{"compound": "KW2O6", "space_group": "Fm-3m", "method": "r2SCAN, for the best-conducting or the mean polarisation", "energy of the first plasmon for the polarisation of highest conductivity or averaged over polarisations [eV]": 1.98}
{"compound": "LuIrSi", "space_group": "Pnma", "system": "wavelength: 633, thickness: 10", "method": "PBE, for the best-conducting or the mean polarisation", "energy of the first plasmon for the polarisation of highest conductivity or averaged over polarisations [eV]": 18.12}
{"compound": "KPt2P2", "space_group": "I4/mmm", "method": "r2SCAN, for the best-conducting or the mean polarisation", "energy of the first plasmon for the polarisation of highest conductivity or averaged over polarisations [eV]": 14.77}
{"compound": "Li2Pt3Al6", "space_group": "P-3m1", "method": "r2SCAN, for the best-conducting or the mean polarisation", "energy of the first plasmon for the polarisation of highest conductivity or averaged over polarisations [eV]": 2.58}
{"compound": "ThGeSe", "space_group": "I4/mmm", "system": "wavelength: 633, thickness: 10", "method": "r2SCAN+rVV10, for the best-conducting or the mean polarisation", "energy of the first plasmon for the polarisation of highest conductivity or averaged over polarisations [eV]": 17.29}
{"compound": "Hf2NCl2", "space_group": "P-3m1", "method": "r2SCAN+rVV10, for the best-conducting or the mean polarisation", "energy of the first plasmon for the polarisation of highest conductivity or averaged over polarisations [eV]": 22.07}
{"compound": "NaBaTl7", "space_group": "P-6m2", "system": "wavelength: 633, thickness: 10", "method": "r2SCAN, for the best-conducting or the mean polarisation", "remark": "above a zero of ε1 at 0.57 eV that is too damped to count", "energy of the first plasmon for the polarisation of highest conductivity or averaged over polarisations [eV]": 9.77}
{"compound": "YMo6Se8", "space_group": "R-3", "method": "r2SCAN, for the best-conducting or the mean polarisation", "remark": "above a zero of ε1 at 0.45 eV that is too damped to count", "energy of the first plasmon for the polarisation of highest conductivity or averaged over polarisations [eV]": 21.32}
{"compound": "MgHgIn", "space_group": "Pnma", "method": "r2SCAN, for the best-conducting or the mean polarisation", "energy of the first plasmon for the polarisation of highest conductivity or averaged over polarisations [eV]": 10.17}
{"compound": "3R-Nb2CS2", "method": "r2SCAN, for the best-conducting or the mean polarisation", "remark": "above a zero of ε1 at 0.56 eV that is too damped to count", "energy of the first plasmon for the polarisation of highest conductivity or averaged over polarisations [eV]": 22.12}
{"compound": "MgZnGa", "space_group": "P4/nmm", "system": "wavelength: 633, thickness: 10", "method": "PBEsol, for the best-conducting or the mean polarisation", "energy of the first plasmon for the polarisation of highest conductivity or averaged over polarisations [eV]": 12.73}
{"compound": "Hg2AuTaF6", "space_group": "P-31m", "method": "r2SCAN, for the best-conducting or the mean polarisation", "energy of the first plasmon for the polarisation of highest conductivity or averaged over polarisations [eV]": 3.26}
{"compound": "CaMg2Pd", "space_group": "Cmcm", "method": "r2SCAN, for the best-conducting or the mean polarisation", "energy of the first plasmon for the polarisation of highest conductivity or averaged over polarisations [eV]": 9.06}
{"compound": "In2NbS2", "space_group": "R3m", "system": "wavelength: 633, thickness: 10", "method": "r2SCAN, for the best-conducting or the mean polarisation", "energy of the first plasmon for the polarisation of highest conductivity or averaged over polarisations [eV]": 4.15}
{"compound": "Mo3Ir4Sn8", "space_group": "P-3m1", "method": "r2SCAN, for the best-conducting or the mean polarisation", "remark": "above a zero of ε1 at 1.47 eV that is too damped to count", "energy of the first plasmon for the polarisation of highest conductivity or averaged over polarisations [eV]": 18.07}
{"compound": "LiRuSn4", "space_group": "I4/mcm", "method": "r2SCAN, for the best-conducting or the mean polarisation", "energy of the first plasmon for the polarisation of highest conductivity or averaged over polarisations [eV]": 14.67}
{"compound": "Cu2Sb", "space_group": "P4/nmm", "method": "r2SCAN, for the best-conducting or the mean polarisation", "remark": "above a zero of ε1 at 1.91 eV that is too damped to count", "energy of the first plasmon for the polarisation of highest conductivity or averaged over polarisations [eV]": 15.34}
{"compound": "SrYSn6", "space_group": "P4/mmm", "system": "wavelength: 633, thickness: 10", "method": "PBE, for the best-conducting or the mean polarisation", "energy of the first plasmon for the polarisation of highest conductivity or averaged over polarisations [eV]": 12.95}
{"compound": "Mg3Hg", "space_group": "I4/mmm", "method": "r2SCAN, for the best-conducting or the mean polarisation", "energy of the first plasmon for the polarisation of highest conductivity or averaged over polarisations [eV]": 10.46}
{"compound": "Ta4WTe2", "space_group": "I4/mmm", "method": "r2SCAN+rVV10, for the best-conducting or the mean polarisation", "energy of the first plasmon for the polarisation of highest conductivity or averaged over polarisations [eV]": 21.18}
{"compound": "SbAs", "space_group": "Fm-3m", "method": "r2SCAN+rVV10, for the best-conducting or the mean polarisation", "energy of the first plasmon for the polarisation of highest conductivity or averaged over polarisations [eV]": 5.62}
{"compound": "Ca2NiSe", "space_group": "Cmcm", "method": "r2SCAN, for the best-conducting or the mean polarisation", "energy of the first plasmon for the polarisation of highest conductivity or averaged over polarisations [eV]": 10.67}
{"compound": "Ba8Pd3", "space_group": "R-3", "method": "r2SCAN, for the best-conducting or the mean polarisation", "energy of the first plasmon for the polarisation of highest conductivity or averaged over polarisations [eV]": 7.53}
{"compound": "KAu2Sn2", "space_group": "P4/nmm", "method": "r2SCAN, for the best-conducting or the mean polarisation", "energy of the first plasmon for the polarisation of highest conductivity or averaged over polarisations [eV]": 10.39}